- tetragonal SrPtIn6 in P4/mmm: MACE-MPA-0 (machine-learned potential) lowest optical phonon at the zone centre (negative if imaginary) 34.35 cm⁻¹